Calculated properties

ReSTe, sheet
functional: r²SCAN
remark: doubtful
WF: 3.86 eV